Relaxed structures from a DFT study of an ordered alloy with Si on 1 of 16 Ge sites in Ge (Fd-3m); neutral Ge15Si cell of symmetry F-43m, in shear on (111) along [11-2]

They can include metastable forms, forms that only their symmetry keeps from distorting, and reference structures, such as a clean host or a free molecule. Many lattices were held, and may come from another functional.

The crystal with its guest (Ge15Si), relaxed in r2SCAN with the lattice free:
{"group": "F-43m", "cell": {"a": 11.328}, "sites": [["Ge", "4b", 0, 0, 0.5], ["Ge", "16e", 0.1235, 0.1235, 0.1235], ["Ge", "16e", 0.125, 0.125, 0.625], ["Ge", "24g", 0, 0.25, 0.25], ["Si", "4a", 0, 0, 0]]}

The crystal with its guest (Ge15Si), relaxed in r2SCAN with its shear strain held at 1.4% and its other strains free:
{"group": "Cm", "cell": {"a": 13.809, "b": 8.02, "c": 8.057, "beta": 125.53}, "sites": [["Ge", "2a", 0, 0.5, 0.9999], ["Ge", "2a", 0.3752, 0, 0.6255], ["Ge", "2a", 0.3752, 0, 0.1251], ["Ge", "2a", 0.3765, 0.5, 0.6298], ["Ge", "2a", 0.3766, 0.5, 0.1236], ["Ge", "2a", 0.4996, 0.5, 0.4995], ["Ge", "2a", 0.4998, 0, 0.4997], ["Ge", "4b", 0.1238, 0.247, 0.1239], ["Ge", "4b", 0.1251, 0.2498, 0.6252], ["Ge", "4b", 0.2498, 0.25, 0.4998], ["Ge", "4b", 0.2499, 0.25, 0.9996], ["Si", "2a", 0.4999, 0.5, 0.9998]]}

The crystal with its guest (Ge15Si), relaxed in r2SCAN with its shear strain held at 3.5% and its other strains free:
{"group": "Cm", "cell": {"a": 13.724, "b": 8.038, "c": 8.134, "beta": 125.94}, "sites": [["Ge", "2a", 0.3754, 0, 0.6258], ["Ge", "2a", 0.3754, 0, 0.1255], ["Ge", "2a", 0.3768, 0.5, 0.1241], ["Ge", "2a", 0.3768, 0.5, 0.6304], ["Ge", "2a", 0.4993, 0.5, 0.4991], ["Ge", "2a", 0.4996, 0, 0.4992], ["Ge", "2a", 0.4998, 0, 0.9994], ["Ge", "4b", 0.1241, 0.247, 0.1243], ["Ge", "4b", 0.1253, 0.2498, 0.6255], ["Ge", "4b", 0.2496, 0.2499, 0.9991], ["Ge", "4b", 0.2496, 0.25, 0.4994], ["Si", "2a", 0.4998, 0.5, 0.9997]]}

The crystal with its guest (Ge15Si), relaxed in r2SCAN with its shear strain held at 7% and its other strains free:
{"group": "Cm", "cell": {"a": 13.595, "b": 8.07, "c": 8.261, "beta": 126.76}, "sites": [["Ge", "2a", 0.3758, 0, 0.126], ["Ge", "2a", 0.3758, 0, 0.6263], ["Ge", "2a", 0.3773, 0.5, 0.1247], ["Ge", "2a", 0.3774, 0.5, 0.6312], ["Ge", "2a", 0.499, 0.5, 0.4986], ["Ge", "2a", 0.4992, 0, 0.4986], ["Ge", "2a", 0.4992, 0, 0.9986], ["Ge", "4b", 0.1243, 0.2471, 0.1248], ["Ge", "4b", 0.1257, 0.2498, 0.6261], ["Ge", "4b", 0.2492, 0.25, 0.9986], ["Ge", "4b", 0.2492, 0.2501, 0.4988], ["Si", "2a", 0.4995, 0.5, 0.9993]]}

The crystal with its guest (Ge15Si), relaxed in r2SCAN with its shear strain held at 10.5% and its other strains free:
{"group": "Cm", "cell": {"a": 13.485, "b": 8.102, "c": 8.391, "beta": 127.69}, "sites": [["Ge", "2a", 0.3762, 0, 0.1264], ["Ge", "2a", 0.3762, 0, 0.6269], ["Ge", "2a", 0.3779, 0.5, 0.1252], ["Ge", "2a", 0.378, 0.5, 0.6321], ["Ge", "2a", 0.4984, 0.5, 0.498], ["Ge", "2a", 0.4986, 0, 0.498], ["Ge", "2a", 0.4988, 0, 0.9982], ["Ge", "4b", 0.1248, 0.2471, 0.1253], ["Ge", "4b", 0.1261, 0.2498, 0.6265], ["Ge", "4b", 0.2487, 0.2501, 0.9979], ["Ge", "4b", 0.2488, 0.2501, 0.4984], ["Si", "2a", 0.4992, 0.5, 0.999]]}

The crystal with its guest (Ge15Si), relaxed in r2SCAN with its shear strain held at 14% and its other strains free:
{"group": "Cm", "cell": {"a": 13.398, "b": 8.136, "c": 8.526, "beta": 128.7}, "sites": [["Ge", "2a", 0.3769, 0, 0.6275], ["Ge", "2a", 0.3769, 0, 0.1273], ["Ge", "2a", 0.3784, 0.5, 0.1256], ["Ge", "2a", 0.3785, 0.5, 0.6327], ["Ge", "2a", 0.4977, 0.5, 0.4973], ["Ge", "2a", 0.4981, 0, 0.4975], ["Ge", "2a", 0.4982, 0, 0.9976], ["Ge", "4b", 0.1253, 0.2471, 0.1258], ["Ge", "4b", 0.1267, 0.2497, 0.6272], ["Ge", "4b", 0.2481, 0.25, 0.9974], ["Ge", "4b", 0.2481, 0.2501, 0.4976], ["Si", "2a", 0.4987, 0.5, 0.9984]]}

The crystal with its guest (Ge15Si), relaxed in r2SCAN with its shear strain held at 17.5% and its other strains free:
{"group": "Cm", "cell": {"a": 13.313, "b": 8.171, "c": 8.656, "beta": 129.77}, "sites": [["Ge", "2a", 0.3775, 0, 0.6282], ["Ge", "2a", 0.3775, 0, 0.1279], ["Ge", "2a", 0.3792, 0.5, 0.1261], ["Ge", "2a", 0.3793, 0.5, 0.6335], ["Ge", "2a", 0.497, 0.5, 0.4966], ["Ge", "2a", 0.4974, 0, 0.4969], ["Ge", "2a", 0.4975, 0, 0.9969], ["Ge", "4b", 0.1259, 0.2471, 0.1264], ["Ge", "4b", 0.1273, 0.2497, 0.6278], ["Ge", "4b", 0.2475, 0.2501, 0.9968], ["Ge", "4b", 0.2475, 0.2502, 0.497], ["Si", "2a", 0.4982, 0.5, 0.9978]]}

The crystal with its guest (Ge15Si), relaxed in r2SCAN with its shear strain held at 21% and its other strains free:
{"group": "Cm", "cell": {"a": 13.233, "b": 8.206, "c": 8.781, "beta": 130.88}, "sites": [["Ge", "2a", 0.378, 0, 0.6289], ["Ge", "2a", 0.378, 0, 0.1282], ["Ge", "2a", 0.3803, 0.5, 0.1267], ["Ge", "2a", 0.3804, 0.5, 0.6349], ["Ge", "2a", 0.4962, 0.5, 0.4957], ["Ge", "2a", 0.4965, 0, 0.496], ["Ge", "2a", 0.4968, 0, 0.9963], ["Ge", "4b", 0.1267, 0.247, 0.127], ["Ge", "4b", 0.1279, 0.2497, 0.6284], ["Ge", "4b", 0.2468, 0.2503, 0.9961], ["Ge", "4b", 0.2468, 0.2504, 0.4964], ["Si", "2a", 0.4978, 0.5, 0.9975]]}

The crystal with its guest (Ge15Si), relaxed in r2SCAN with its shear strain held at 24.5% and its other strains free:
{"group": "Cm", "cell": {"a": 13.17, "b": 8.234, "c": 8.91, "beta": 132.04}, "sites": [["Ge", "2a", 0.3786, 0, 0.6295], ["Ge", "2a", 0.3787, 0, 0.1286], ["Ge", "2a", 0.3817, 0.5, 0.1276], ["Ge", "2a", 0.3818, 0.5, 0.6367], ["Ge", "2a", 0.4951, 0.5, 0.4948], ["Ge", "2a", 0.4952, 0, 0.4949], ["Ge", "2a", 0.4957, 0, 0.9954], ["Ge", "4b", 0.1276, 0.2472, 0.1279], ["Ge", "4b", 0.1287, 0.2499, 0.6291], ["Ge", "4b", 0.2458, 0.2506, 0.4954], ["Ge", "4b", 0.2458, 0.2506, 0.9955], ["Si", "2a", 0.4973, 0.5, 0.997]]}

The crystal with its guest (Ge15Si), relaxed in r2SCAN with its shear strain held at 31.5% and its other strains free:
{"group": "Cm", "cell": {"a": 13.092, "b": 8.272, "c": 9.176, "beta": 134.4}, "sites": [["Ge", "2a", 0.3813, 0, 0.1308], ["Ge", "2a", 0.3814, 0, 0.6319], ["Ge", "2a", 0.3839, 0.5, 0.6396], ["Ge", "2a", 0.3841, 0.5, 0.1286], ["Ge", "2a", 0.4917, 0.5, 0.4918], ["Ge", "2a", 0.493, 0, 0.4929], ["Ge", "2a", 0.4934, 0, 0.9933], ["Ge", "4b", 0.1301, 0.247, 0.1301], ["Ge", "4b", 0.1311, 0.2495, 0.6311], ["Ge", "4b", 0.2434, 0.2505, 0.4932], ["Ge", "4b", 0.2434, 0.2506, 0.9935], ["Si", "2a", 0.4953, 0.5, 0.9952]]}

The crystal with its guest (Ge15Si), relaxed in r2SCAN with its shear strain held at 35% and its other strains free:
{"group": "Cm", "cell": {"a": 13.026, "b": 8.304, "c": 9.136, "beta": 134.42}, "sites": [["Ge", "2a", 0.0003, 0.5, 0.008], ["Ge", "2a", 0.244, 0, 0.3585], ["Ge", "2a", 0.2494, 0.5, 0.367], ["Ge", "2a", 0.2504, 0, 0.8677], ["Ge", "2a", 0.2558, 0.5, 0.8701], ["Ge", "2a", 0.4999, 0.5, 0.5083], ["Ge", "2a", 0.5, 0, 0.51], ["Ge", "4b", 0.2501, 0.2507, 0.0078], ["Ge", "4b", 0.2501, 0.2492, 0.5081], ["Ge", "4b", 0.4999, 0.2494, 0.3677], ["Ge", "4b", 0.5, 0.2531, 0.8686], ["Si", "2a", 0.0002, 0, 0.0059]]}

The crystal with its guest (Ge15Si), relaxed in r2SCAN with its shear strain held at 28% and its other strains free:
{"group": "Cm", "cell": {"a": 13.13, "b": 8.256, "c": 9.044, "beta": 133.22}, "sites": [["Ge", "2a", 0.3801, 0, 0.1299], ["Ge", "2a", 0.3803, 0, 0.6308], ["Ge", "2a", 0.3826, 0.5, 0.6378], ["Ge", "2a", 0.3828, 0.5, 0.1281], ["Ge", "2a", 0.4934, 0.5, 0.4933], ["Ge", "2a", 0.4944, 0, 0.4941], ["Ge", "2a", 0.4945, 0, 0.9943], ["Ge", "4b", 0.1287, 0.247, 0.1289], ["Ge", "4b", 0.1301, 0.2495, 0.6302], ["Ge", "4b", 0.2446, 0.2505, 0.9945], ["Ge", "4b", 0.2446, 0.2504, 0.4943], ["Si", "2a", 0.496, 0.5, 0.9959]]}

The crystal with its guest (Ge15Si), relaxed in PBEsol with the lattice free:
{"group": "F-43m", "cell": {"a": 11.311}, "sites": [["Ge", "4b", 0, 0, 0.5], ["Ge", "16e", 0.1235, 0.1235, 0.1235], ["Ge", "16e", 0.125, 0.125, 0.625], ["Ge", "24g", 0, 0.25, 0.25], ["Si", "4a", 0, 0, 0]]}

The crystal with its guest (Ge15Si), relaxed in PBEsol with its shear strain held at 1.4% and its other strains free:
{"group": "Cm", "cell": {"a": 13.79, "b": 8.012, "c": 8.047, "beta": 125.52}, "sites": [["Ge", "2a", 0.3751, 0, 0.6254], ["Ge", "2a", 0.3751, 0, 0.1252], ["Ge", "2a", 0.3766, 0.5, 0.1237], ["Ge", "2a", 0.3766, 0.5, 0.6299], ["Ge", "2a", 0.4998, 0.5, 0.4996], ["Ge", "2a", 0.4999, 0, 0.4997], ["Ge", "2a", 0.4999, 0, 0.9998], ["Ge", "4b", 0.1237, 0.247, 0.1238], ["Ge", "4b", 0.1252, 0.2499, 0.6253], ["Ge", "4b", 0.2499, 0.25, 0.9997], ["Ge", "4b", 0.2499, 0.25, 0.4997], ["Si", "2a", 0.4999, 0.5, 0.9998]]}

The crystal with its guest (Ge15Si), relaxed in PBEsol with its shear strain held at 3.5% and its other strains free:
{"group": "Cm", "cell": {"a": 13.707, "b": 8.03, "c": 8.123, "beta": 125.96}, "sites": [["Ge", "2a", 0.3754, 0, 0.6258], ["Ge", "2a", 0.3754, 0, 0.1256], ["Ge", "2a", 0.3769, 0.5, 0.1241], ["Ge", "2a", 0.3769, 0.5, 0.6304], ["Ge", "2a", 0.4994, 0.5, 0.4992], ["Ge", "2a", 0.4996, 0, 0.4993], ["Ge", "2a", 0.4996, 0, 0.9993], ["Ge", "4b", 0.1239, 0.247, 0.1242], ["Ge", "4b", 0.1254, 0.2498, 0.6257], ["Ge", "4b", 0.2496, 0.25, 0.9992], ["Ge", "4b", 0.2496, 0.2501, 0.4993], ["Si", "2a", 0.4997, 0.5, 0.9995]]}

The crystal with its guest (Ge15Si), relaxed in PBEsol with its shear strain held at 7% and its other strains free:
{"group": "Cm", "cell": {"a": 13.578, "b": 8.07, "c": 8.25, "beta": 126.78}, "sites": [["Ge", "2a", 0.3758, 0, 0.6264], ["Ge", "2a", 0.3758, 0, 0.1263], ["Ge", "2a", 0.3773, 0.5, 0.1246], ["Ge", "2a", 0.3774, 0.5, 0.6311], ["Ge", "2a", 0.499, 0.5, 0.4985], ["Ge", "2a", 0.4992, 0, 0.9987], ["Ge", "2a", 0.4992, 0, 0.4987], ["Ge", "4b", 0.1243, 0.2471, 0.1247], ["Ge", "4b", 0.1258, 0.2498, 0.6263], ["Ge", "4b", 0.2492, 0.25, 0.4987], ["Ge", "4b", 0.2492, 0.25, 0.9986], ["Si", "2a", 0.4995, 0.5, 0.9992]]}

The crystal with its guest (Ge15Si), relaxed in PBEsol with its shear strain held at 10.5% and its other strains free:
{"group": "Cm", "cell": {"a": 13.478, "b": 8.098, "c": 8.385, "beta": 127.71}, "sites": [["Ge", "2a", 0.3764, 0, 0.1268], ["Ge", "2a", 0.3764, 0, 0.6271], ["Ge", "2a", 0.378, 0.5, 0.1253], ["Ge", "2a", 0.3781, 0.5, 0.6321], ["Ge", "2a", 0.4983, 0.5, 0.4977], ["Ge", "2a", 0.4986, 0, 0.998], ["Ge", "2a", 0.4986, 0, 0.498], ["Ge", "4b", 0.1249, 0.2471, 0.1254], ["Ge", "4b", 0.1263, 0.2497, 0.6269], ["Ge", "4b", 0.2485, 0.2501, 0.9978], ["Ge", "4b", 0.2486, 0.2501, 0.498], ["Si", "2a", 0.499, 0.5, 0.9986]]}

The crystal with its guest (Ge15Si), relaxed in PBEsol with its shear strain held at 14% and its other strains free:
{"group": "Cm", "cell": {"a": 13.377, "b": 8.131, "c": 8.511, "beta": 128.73}, "sites": [["Ge", "2a", 0.377, 0, 0.1274], ["Ge", "2a", 0.377, 0, 0.6277], ["Ge", "2a", 0.3788, 0.5, 0.1259], ["Ge", "2a", 0.3789, 0.5, 0.6331], ["Ge", "2a", 0.4975, 0.5, 0.497], ["Ge", "2a", 0.4979, 0, 0.4973], ["Ge", "2a", 0.4979, 0, 0.9973], ["Ge", "4b", 0.1255, 0.2471, 0.126], ["Ge", "4b", 0.127, 0.2497, 0.6275], ["Ge", "4b", 0.2479, 0.2502, 0.9972], ["Ge", "4b", 0.248, 0.2503, 0.4974], ["Si", "2a", 0.4985, 0.5, 0.9982]]}

The crystal with its guest (Ge15Si), relaxed in PBEsol with its shear strain held at 17.5% and its other strains free:
{"group": "Cm", "cell": {"a": 13.289, "b": 8.16, "c": 8.638, "beta": 129.81}, "sites": [["Ge", "2a", 0.3777, 0, 0.6284], ["Ge", "2a", 0.3777, 0, 0.1281], ["Ge", "2a", 0.3797, 0.5, 0.1265], ["Ge", "2a", 0.3798, 0.5, 0.6342], ["Ge", "2a", 0.4967, 0.5, 0.4961], ["Ge", "2a", 0.4971, 0, 0.9965], ["Ge", "2a", 0.4972, 0, 0.4966], ["Ge", "4b", 0.1261, 0.247, 0.1266], ["Ge", "4b", 0.1277, 0.2496, 0.6282], ["Ge", "4b", 0.2471, 0.2503, 0.9966], ["Ge", "4b", 0.2472, 0.2503, 0.4966], ["Si", "2a", 0.4979, 0.5, 0.9975]]}

The crystal with its guest (Ge15Si), relaxed in PBEsol with its shear strain held at 21% and its other strains free:
{"group": "Cm", "cell": {"a": 13.213, "b": 8.189, "c": 8.764, "beta": 130.95}, "sites": [["Ge", "2a", 0.3785, 0, 0.1287], ["Ge", "2a", 0.3785, 0, 0.6292], ["Ge", "2a", 0.381, 0.5, 0.1274], ["Ge", "2a", 0.3811, 0.5, 0.6357], ["Ge", "2a", 0.4956, 0.5, 0.4952], ["Ge", "2a", 0.4961, 0, 0.9956], ["Ge", "2a", 0.4962, 0, 0.4957], ["Ge", "4b", 0.127, 0.247, 0.1273], ["Ge", "4b", 0.1286, 0.2496, 0.629], ["Ge", "4b", 0.2462, 0.2505, 0.9958], ["Ge", "4b", 0.2463, 0.2505, 0.4956], ["Si", "2a", 0.4972, 0.5, 0.9969]]}

The crystal with its guest (Ge15Si), relaxed in PBEsol with its shear strain held at 28% and its other strains free:
{"group": "Cm", "cell": {"a": 13.083, "b": 8.243, "c": 9.013, "beta": 133.27}, "sites": [["Ge", "2a", 0.3803, 0, 0.1302], ["Ge", "2a", 0.3803, 0, 0.6309], ["Ge", "2a", 0.3839, 0.5, 0.1291], ["Ge", "2a", 0.3839, 0.5, 0.6391], ["Ge", "2a", 0.4929, 0.5, 0.4927], ["Ge", "2a", 0.4935, 0, 0.9933], ["Ge", "2a", 0.4935, 0, 0.4933], ["Ge", "4b", 0.1292, 0.2471, 0.1293], ["Ge", "4b", 0.1308, 0.2496, 0.631], ["Ge", "4b", 0.244, 0.2509, 0.9941], ["Ge", "4b", 0.244, 0.251, 0.4935], ["Si", "2a", 0.4957, 0.5, 0.9955]]}

The crystal with its guest (Ge15Si), relaxed in PBEsol with its shear strain held at 31.5% and its other strains free:
{"group": "Cm", "cell": {"a": 13.041, "b": 8.272, "c": 9.144, "beta": 134.42}, "sites": [["Ge", "2a", 0.3818, 0, 0.1316], ["Ge", "2a", 0.3818, 0, 0.6321], ["Ge", "2a", 0.3852, 0.5, 0.1301], ["Ge", "2a", 0.3853, 0.5, 0.6407], ["Ge", "2a", 0.4912, 0.5, 0.4911], ["Ge", "2a", 0.4922, 0, 0.9921], ["Ge", "2a", 0.4923, 0, 0.4923], ["Ge", "4b", 0.1304, 0.2469, 0.1305], ["Ge", "4b", 0.1322, 0.2495, 0.6322], ["Ge", "4b", 0.2426, 0.2509, 0.9929], ["Ge", "4b", 0.2427, 0.251, 0.4923], ["Si", "2a", 0.4944, 0.5, 0.9943]]}

The crystal with its guest (Ge15Si), relaxed in PBEsol with its shear strain held at 24.5% and its other strains free:
{"group": "Cm", "cell": {"a": 13.141, "b": 8.221, "c": 8.887, "beta": 132.1}, "sites": [["Ge", "2a", 0.3793, 0, 0.6299], ["Ge", "2a", 0.3794, 0, 0.1295], ["Ge", "2a", 0.3824, 0.5, 0.1283], ["Ge", "2a", 0.3825, 0.5, 0.6373], ["Ge", "2a", 0.4944, 0.5, 0.494], ["Ge", "2a", 0.4948, 0, 0.9944], ["Ge", "2a", 0.4949, 0, 0.4946], ["Ge", "4b", 0.128, 0.2471, 0.1282], ["Ge", "4b", 0.1296, 0.2497, 0.63], ["Ge", "4b", 0.2452, 0.2508, 0.4946], ["Ge", "4b", 0.2452, 0.2507, 0.9951], ["Si", "2a", 0.4965, 0.5, 0.9962]]}

The crystal with its guest (Ge15Si), relaxed in RPBE with the lattice free:
{"group": "F-43m", "cell": {"a": 11.59}, "sites": [["Ge", "4b", 0, 0, 0.5], ["Ge", "16e", 0.1232, 0.1232, 0.1232], ["Ge", "16e", 0.125, 0.125, 0.625], ["Ge", "24g", 0.0001, 0.25, 0.75], ["Si", "4a", 0, 0, 0]]}

The crystal with its guest (Ge15Si), relaxed in RPBE with its shear strain held at 1.4% and its other strains free:
{"group": "Cm", "cell": {"a": 14.123, "b": 8.201, "c": 8.24, "beta": 125.53}, "sites": [["Ge", "2a", 0.3751, 0, 0.6253], ["Ge", "2a", 0.3751, 0, 0.1251], ["Ge", "2a", 0.3769, 0.5, 0.1234], ["Ge", "2a", 0.3769, 0.5, 0.6306], ["Ge", "2a", 0.4998, 0, 0.9997], ["Ge", "2a", 0.4999, 0, 0.4998], ["Ge", "2a", 0.4999, 0.5, 0.4998], ["Ge", "4b", 0.1234, 0.2465, 0.1235], ["Ge", "4b", 0.1252, 0.2499, 0.6253], ["Ge", "4b", 0.2499, 0.2499, 0.9997], ["Ge", "4b", 0.2499, 0.2499, 0.4998], ["Si", "2a", 0.4999, 0.5, 0.9998]]}

The crystal with its guest (Ge15Si), relaxed in RPBE with its shear strain held at 3.5% and its other strains free:
{"group": "Cm", "cell": {"a": 14.045, "b": 8.223, "c": 8.323, "beta": 125.95}, "sites": [["Ge", "2a", 0.3753, 0, 0.6258], ["Ge", "2a", 0.3754, 0, 0.1256], ["Ge", "2a", 0.3771, 0.5, 0.1237], ["Ge", "2a", 0.3772, 0.5, 0.6311], ["Ge", "2a", 0.4996, 0.5, 0.4993], ["Ge", "2a", 0.4996, 0, 0.9993], ["Ge", "2a", 0.4996, 0, 0.4994], ["Ge", "4b", 0.1236, 0.2465, 0.1239], ["Ge", "4b", 0.1254, 0.2498, 0.6257], ["Ge", "4b", 0.2496, 0.2499, 0.9992], ["Ge", "4b", 0.2496, 0.25, 0.4994], ["Si", "2a", 0.4997, 0.5, 0.9995]]}

The crystal with its guest (Ge15Si), relaxed in RPBE with its shear strain held at 7% and its other strains free:
{"group": "Cm", "cell": {"a": 13.916, "b": 8.255, "c": 8.457, "beta": 126.74}, "sites": [["Ge", "2a", 0.3758, 0, 0.6264], ["Ge", "2a", 0.3758, 0, 0.1262], ["Ge", "2a", 0.3775, 0.5, 0.1242], ["Ge", "2a", 0.3776, 0.5, 0.6319], ["Ge", "2a", 0.499, 0.5, 0.4986], ["Ge", "2a", 0.4991, 0, 0.9986], ["Ge", "2a", 0.4992, 0, 0.4987], ["Ge", "4b", 0.1241, 0.2465, 0.1245], ["Ge", "4b", 0.1258, 0.2498, 0.6263], ["Ge", "4b", 0.2492, 0.2499, 0.9985], ["Ge", "4b", 0.2492, 0.25, 0.4988], ["Si", "2a", 0.4994, 0.5, 0.9991]]}

The crystal with its guest (Ge15Si), relaxed in RPBE with its shear strain held at 10.5% and its other strains free:
{"group": "Cm", "cell": {"a": 13.806, "b": 8.287, "c": 8.592, "beta": 127.66}, "sites": [["Ge", "2a", 0.3763, 0, 0.627], ["Ge", "2a", 0.3763, 0, 0.1268], ["Ge", "2a", 0.378, 0.5, 0.1246], ["Ge", "2a", 0.3781, 0.5, 0.6326], ["Ge", "2a", 0.4985, 0.5, 0.498], ["Ge", "2a", 0.4986, 0, 0.9981], ["Ge", "2a", 0.4988, 0, 0.4982], ["Ge", "4b", 0.1245, 0.2465, 0.125], ["Ge", "4b", 0.1263, 0.2497, 0.6268], ["Ge", "4b", 0.2487, 0.2499, 0.9979], ["Ge", "4b", 0.2487, 0.25, 0.4983], ["Si", "2a", 0.4991, 0.5, 0.9987]]}

The crystal with its guest (Ge15Si), relaxed in RPBE with its shear strain held at 14% and its other strains free:
{"group": "Cm", "cell": {"a": 13.71, "b": 8.321, "c": 8.726, "beta": 128.67}, "sites": [["Ge", "2a", 0.3768, 0, 0.6275], ["Ge", "2a", 0.3769, 0, 0.1273], ["Ge", "2a", 0.3786, 0.5, 0.125], ["Ge", "2a", 0.3787, 0.5, 0.6335], ["Ge", "2a", 0.4978, 0.5, 0.4973], ["Ge", "2a", 0.4981, 0, 0.9975], ["Ge", "2a", 0.4983, 0, 0.4977], ["Ge", "4b", 0.125, 0.2465, 0.1255], ["Ge", "4b", 0.1267, 0.2496, 0.6273], ["Ge", "4b", 0.2481, 0.25, 0.9974], ["Ge", "4b", 0.2482, 0.2501, 0.4978], ["Si", "2a", 0.4987, 0.5, 0.9984]]}

The crystal with its guest (Ge15Si), relaxed in RPBE with its shear strain held at 17.5% and its other strains free:
{"group": "Cm", "cell": {"a": 13.624, "b": 8.356, "c": 8.86, "beta": 129.74}, "sites": [["Ge", "2a", 0.3774, 0, 0.6282], ["Ge", "2a", 0.3774, 0, 0.1277], ["Ge", "2a", 0.3794, 0.5, 0.1255], ["Ge", "2a", 0.3796, 0.5, 0.6347], ["Ge", "2a", 0.4971, 0.5, 0.4966], ["Ge", "2a", 0.4974, 0, 0.9968], ["Ge", "2a", 0.4975, 0, 0.4969], ["Ge", "4b", 0.1257, 0.2465, 0.1261], ["Ge", "4b", 0.1273, 0.2496, 0.6278], ["Ge", "4b", 0.2475, 0.2501, 0.9967], ["Ge", "4b", 0.2476, 0.2502, 0.4972], ["Si", "2a", 0.4983, 0.5, 0.998]]}

The crystal with its guest (Ge15Si), relaxed in RPBE with its shear strain held at 21% and its other strains free:
{"group": "Cm", "cell": {"a": 13.552, "b": 8.391, "c": 8.994, "beta": 130.85}, "sites": [["Ge", "2a", 0.378, 0, 0.6289], ["Ge", "2a", 0.378, 0, 0.1282], ["Ge", "2a", 0.3805, 0.5, 0.126], ["Ge", "2a", 0.3806, 0.5, 0.636], ["Ge", "2a", 0.4962, 0.5, 0.4957], ["Ge", "2a", 0.4964, 0, 0.4959], ["Ge", "2a", 0.4966, 0, 0.9962], ["Ge", "4b", 0.1264, 0.2465, 0.1268], ["Ge", "4b", 0.1279, 0.2497, 0.6284], ["Ge", "4b", 0.2468, 0.2503, 0.996], ["Ge", "4b", 0.2468, 0.2504, 0.4965], ["Si", "2a", 0.4979, 0.5, 0.9976]]}

The crystal with its guest (Ge15Si), relaxed in RPBE with its shear strain held at 28% and its other strains free:
{"group": "Cm", "cell": {"a": 13.458, "b": 8.431, "c": 9.269, "beta": 133.19}, "sites": [["Ge", "2a", 0.3799, 0, 0.1297], ["Ge", "2a", 0.38, 0, 0.6308], ["Ge", "2a", 0.3833, 0.5, 0.1274], ["Ge", "2a", 0.3835, 0.5, 0.6399], ["Ge", "2a", 0.4935, 0.5, 0.4932], ["Ge", "2a", 0.4939, 0, 0.9937], ["Ge", "2a", 0.4941, 0, 0.4939], ["Ge", "4b", 0.1284, 0.2465, 0.1286], ["Ge", "4b", 0.1303, 0.2496, 0.6305], ["Ge", "4b", 0.2444, 0.2507, 0.9945], ["Ge", "4b", 0.2446, 0.2507, 0.4941], ["Si", "2a", 0.4961, 0.5, 0.9961]]}

The crystal with its guest (Ge15Si), relaxed in RPBE with its shear strain held at 31.5% and its other strains free:
{"group": "Cm", "cell": {"a": 13.41, "b": 8.454, "c": 9.398, "beta": 134.37}, "sites": [["Ge", "2a", 0.3814, 0, 0.1309], ["Ge", "2a", 0.3815, 0, 0.6322], ["Ge", "2a", 0.3847, 0.5, 0.1279], ["Ge", "2a", 0.3847, 0.5, 0.6417], ["Ge", "2a", 0.4914, 0.5, 0.4913], ["Ge", "2a", 0.4927, 0, 0.4927], ["Ge", "2a", 0.4929, 0, 0.9928], ["Ge", "4b", 0.13, 0.2463, 0.13], ["Ge", "4b", 0.1313, 0.2494, 0.6314], ["Ge", "4b", 0.2432, 0.2507, 0.9933], ["Ge", "4b", 0.2432, 0.2507, 0.493], ["Si", "2a", 0.4953, 0.5, 0.9952]]}

The crystal with its guest (Ge15Si), relaxed in RPBE with its shear strain held at 24.5% and its other strains free:
{"group": "Cm", "cell": {"a": 13.497, "b": 8.419, "c": 9.13, "beta": 132.01}, "sites": [["Ge", "2a", 0.3787, 0, 0.1287], ["Ge", "2a", 0.3788, 0, 0.6297], ["Ge", "2a", 0.3819, 0.5, 0.1267], ["Ge", "2a", 0.3821, 0.5, 0.638], ["Ge", "2a", 0.495, 0.5, 0.4946], ["Ge", "2a", 0.4953, 0, 0.4949], ["Ge", "2a", 0.4954, 0, 0.995], ["Ge", "4b", 0.1273, 0.2465, 0.1277], ["Ge", "4b", 0.129, 0.2497, 0.6294], ["Ge", "4b", 0.2457, 0.2506, 0.9954], ["Ge", "4b", 0.2458, 0.2506, 0.4954], ["Si", "2a", 0.4971, 0.5, 0.9969]]}
